Calculated properties

| Formula | Symmetry | System | Method | Remark | Result |
|---|---|---|---|---|---|
| penetration of atomic fluorine into the silicon-terminated (111) surface of C54-phase TiSi2 | - | axes a < b < c, 1.5 F atoms/nm², from its most stable site on the surface to that up to 2.15 Å deep | rev-vdW-DF2 + harmonic transition-state theory | not checked against measurements; the clean surface is partly reconstructed | log10 of the rate constant in s⁻¹ (200 °C) -19.4; log10 of the rate constant in s⁻¹ (300 °C) -13.9; log10 of the rate constant in s⁻¹ (400 °C) -10.0 |
| amorphous oxide of In and Zn in the atomic ratio 1:3 | - | O atom (bonded to 2 In and 1 Zn at 1.95 to 2.25 Å), non-defective cell, melt-quench realization 1 | LAK on r²SCAN geometries | such values missed their lab check; a learned potential made the glass | quadrupole coupling C_Q of ¹⁷O -4.46 MHz |
| monoclinic As2Se3 | P21/c | interstitial Cu | hybrid DFT (HSE06) | a lower state may be missing; this method missed its lab check | highest stable charge 1 e; lowest stable charge -1 e |
| clean (111) surface of iridium | - | S atom (bonded to 2 H, and to Ir of the surface) of intact adsorbed H2S, coverage 0.98 × 10¹⁴ cm⁻² | RPBE ΔSCF on r²SCAN+rVV10 geometries | at best metastable, as a reacted form is lower | core-level S 2p3/2 binding energy (from the Fermi level, calibrated to one measured line) 163.92 eV |
| diamond cubic Si | Fd-3m | interstitial As, net spin 0 μB at charge +3 and 1 μB at charge +2 | HISS | the same atoms are lower as another defect; it has rearranged away from the named sites; one charge is never the lowest (negative U); such values missed their lab check | relaxation energy (charge +3, from the geometry of charge +2) 1.11 eV; relaxation energy (charge +2, from the geometry of charge +3) 0.12 eV |
| elementary step SiH2Br* + * → SiHBr* + H* on W(110) | - | - | harmonic transition-state theory on optB88-vdW//rev-vdW-DF2 | the same calculation in rev-vdW-DF2 missed its lab check on barriers | log10 of the backward rate constant in s⁻¹ (300 °C, per site at unit coverages) 9.1 |
| dissociative electron attachment to gas-phase FeO(OH) yielding O⁻ and Fe(OH) | - | - | B2GP-PLYP-D3(BJ)//ωB97X-D3(BJ) | not checked against measurements; a ground state's spin is unsure | thermochemical threshold energy at 0 K 3.08 eV |
| freestanding (001)-oriented Hf0.5Zr0.5O2 thin film 6 cation layers thick, cut from the ferroelectric orthorhombic Pca2_1 phase | - | polar axis c, Hf and Zr in alternate planes, with 2 × (OH⁻ added on the positive face and H⁺ added on the negative face) per 26 Å² cell, faces named by its polarization as cut | one-shot HSE06 on r²SCAN+rVV10 orbitals and geometries | not checked against measurements; the film left that phase as it relaxed, and what it became depends on the search; sensitive to the arrangement of H; the k-mesh can miss a band edge | ionisation energy (polarization's positive face) 7.96 eV; ionisation energy (polarization's negative face) 7.96 eV; electron affinity (polarization's positive face) 2.31 eV; electron affinity (polarization's negative face) 2.31 eV; computed band gap (counting any surface states) 5.7 eV |
| gas-phase reaction Ir(hfac)(C2H4)2 + H2 → IrH(C2H4)2 + Hhfac | - | hfac: hexafluoroacetylacetonato | PBE0-D3(BJ) | not checked against measurements | reaction enthalpy at 298 K 138.4 kJ/mol; reaction entropy at 298 K and 1 bar 97 J/(mol K) |
| Zr on W's site beside a vacancy of S in free-standing monolayer 2H-WS2 | - | - | r²SCAN+rVV10 + SOC | depends on the cell's size; such values missed their lab check | transition level above valence band (+1/0) -0.35 eV; transition level below conduction band (+1/0) 2.06 eV; transition level relative to the vacuum level (+1/0) -6.07 eV |
| heterobilayer with MoS2 on top of polar CuGaP2Se6 | - | 2×2-on-1×1 heterostructure, misfit strain in the polar layer, its Cu side in contact, its dipole directed toward MoS2 | r²SCAN+rVV10 | not checked against measurements | valence band offset (MoS2's edge minus the polar layer's) -0.355 eV; valence band edge of MoS2 relative to the vacuum below the polar layer -6.379 eV; conduction band offset (MoS2's edge minus the polar layer's) 0.077 eV; conduction band edge of MoS2 relative to the vacuum below the polar layer -4.635 eV |
| precursor complex for gas-phase formation of Mo(HCOO)(OH)Br2 by addition of MoO2Br2 and HCHO | - | multiplicity: singlet | ωB97X-D3(BJ) | - | H-C distance (bond that the reaction breaks) 1.11 Å; H-C Mayer bond order (bond that the reaction breaks) 0.93; H-O distance (bond that the reaction forms) 2.43 Å; H-O Mayer bond order (bond that the reaction forms) 0.00; C-O distance (bond that the reaction forms) 4.98 Å; C-O Mayer bond order (bond that the reaction forms) 0.00 |
| amorphous-phase InGaZnO4 | - | Zn atom (with a share of the trapped electrons; neighbours O at 2.03, 2.04 and 2.13 Å; nearest metal Ga at 2.56 Å; 1.8 Å from the defect) at an O vacancy (charge 0; the missing O was bonded to 1 In, 1 Ga and 1 Zn; nearest metals Ga at 1.7 Å, Zn at 1.8 Å, In at 2.4 Å, Zn at 3.2 Å and In at 3.4 Å) | DFT (r2SCAN) | such values missed their lab check; a learned potential made the glass | quadrupole coupling C_Q of ⁶⁷Zn 15.4 MHz; field-gradient asymmetry η 0.06 |
| amorphous indium gallium zinc oxide with an atomic ratio of In:Ga:Zn = 5:1:6 | - | Ga atom (bonded to 4 O; 3.90 Å from the defect) at interstitial H (charge +1; as a hydroxyl; nearest metals Zn at 2.5 Å, Zn at 2.6 Å, In at 2.7 Å, In at 3.0 Å and Zn at 3.3 Å) | HSE06 on r²SCAN geometries | such values missed their lab check; a learned potential made the glass; the sign means little, as η is near 1 | quadrupole coupling C_Q of ⁷¹Ga 19.4 MHz |
| AB-type thermal ALD of IrSi (A = IrCp(C2H4)2, B = SiH2Cl2) on Si-terminated IrSi(011) (cell axes b < a < c) | - | doses: 10 Pa for 2 s then 100 Pa for 10 s, with 5 s purges | a mean-field microkinetic model on rev-vdW-DF2 (worse than guessing on published processes) | this model missed its lab check; growth from the precursor alone may be false; the model has no sink for the precursor's carbon, so any that stays limits growth; some by-products' volatility is assumed; no growth of IrSi, with solid C favoured; that may be false, as this functional puts deposition too far uphill; not yet steady | net Ir growth per cycle (200 °C) 0.00 atoms/nm²; net Si growth per cycle (200 °C) 0.00 atoms/nm² |
| gas-phase silylation reaction SiH3N(CH3)2 + SiH4 → CH3N(CH3)SiH2SiH3 + H2 | - | - | ωB97X-D3(BJ) | - | Si-H distance (reacting bond in the first reactant) 1.49 Å; Si-H Mayer bond order (reacting bond in the first reactant) 0.95; Hirshfeld charge on the Si in the first reactant 0.34 e; H-Si distance (reacting bond in the second reactant) 1.48 Å; H-Si Mayer bond order (reacting bond in the second reactant) 0.96 |
| Cl-covered cubic TaN(100) at a coverage of 15.6 Cl atoms/nm², starting from the clean surface | - | reaction Cl(g) → Cl(surface), 0.77 nm^2 surface supercell | rev-vdW-DF2//r²SCAN+rVV10 | not checked against measurements; a rebuilt layer, which a real surface needn't reach; r2SCAN+rVV10's magnetism here may be an artefact; the slab may be too thin; the starting surface has a lower form | mean reaction energy (from zero up to this coverage) -3.57 eV |
| the gas-phase reaction SeH(SH) → SeH + SH | - | - | a collision-limit estimate on ωB97M-V//PBE0-D3(BJ) | not checked against measurements | log10 of an upper bound on the high-pressure rate constant in s⁻¹ (200 °C) -9.2; log10 of an upper bound on the high-pressure rate constant in s⁻¹ (300 °C) -4.7; log10 of an upper bound on the high-pressure rate constant in s⁻¹ (400 °C) -1.6 |
| the gas-phase dissociative ionization e⁻ + ScCl2I → ScCl2 + I⁺ + 2 e⁻ | - | - | CCSD(T)//ωB97X-D3(BJ) | not checked against measurements; includes a large, rough spin-orbit shift | thermochemical threshold energy at 0 K 14.19 eV |
| gas-phase reaction MgCp(SH) → MgCp + SH | - | - | a collision-limit estimate on ωB97M-V//PBE0-D3(BJ) | not checked against measurements | log10 of an upper bound on the high-pressure rate constant in s⁻¹ (200 °C) -24.2; log10 of an upper bound on the high-pressure rate constant in s⁻¹ (300 °C) -17.2; log10 of an upper bound on the high-pressure rate constant in s⁻¹ (400 °C) -12.2 |
| 4H-SiC | P63mc | Fe on Si's site, 4H polytype, charge -1, spin 5/2, on the hexagonal site of Si, about C3v symmetry, nucleus: Si with 4 C at 1.85 to 1.89 Å, 3.09 Å from the atom with the most spin, mean of 3 alike | r²SCAN on HSE06 geometries | the isotropic part lacks core polarization | isotropic ²⁹Si hyperfine coupling a -4.84 MHz; axial ²⁹Si hyperfine coupling b (A∥ = a + 2b) -0.60 MHz |
| the gas-phase ion-pair formation e⁻ + CHClBr → CClBr⁺ + H⁻ + e⁻ | - | - | ωB97M-V//ωB97X-D3(BJ) | not checked against measurements | thermochemical threshold energy at 0 K 11.88 eV |
| O atom adsorbed on Mo(110) at a N precoverage of 7.1 nm⁻² | - | cell cross-section 1.12 nm^2 | rev-vdW-DF2 | the layer rearranges into a higher form than its reference, and a lower one may exist | net Bader charge on the adsorbate -1.04 e; work function change on adsorption 0.06 eV; highest harmonic wavenumber of the adsorbate 527 cm-1 |
| gaseous WF(NH2) | - | name: amidofluorotungsten | ωB97X-D3(BJ) | a ground state's spin is unsure | zero-point energy 0.707 eV; lowest harmonic wavenumber 133 cm-1; highest harmonic wavenumber 3684 cm-1 |